Computed values

formula  space group  system  functional  result
HfZrN2  P-6m2  Ta substituting for Hf, 12.5% Ta  MVS  electronic DOS in a window of about ±0.4 eV centered on the Fermi energy 0.252 states/eV per atom
Ba2ZnBi2  Cmc21  Sn substituting for Bi (8-fold site), 1 in 12  PET-MAD-S 1.6 (machine-learned potential)  substitution energy 1.07 eV
(110)-oriented W4Nb surface  C2/m  8.5 Å thin film  optB88-vdW  work function φ 4.65 eV
AuPt5  P4/mmm  Ga_Pt (site 3 of 3), site fraction 1/20  r2SCAN+rVV10  electronic DOS in a window of about ±0.4 eV centered on the Fermi energy 1.095 states/eV per atom
Al4Au2PtPdCa2  Amm2  -  r2SCAN  K_0 91 GPa
(110)-oriented AgLaMgCa surface  P4mm  8.0 Å thin film  PBEsol  work function φ 3.12 eV
AlTa3C2 MAX phase  -  Hg_Al, with 12.5% mercury  vdW-DF2  electronic DOS in a window of about ±0.4 eV centered on the Fermi energy 0.282 states/eV per atom
Ag2CaO4  I41/a  Pd_Ag, site fraction 1/8  r2SCAN  substitution energy -0.55 eV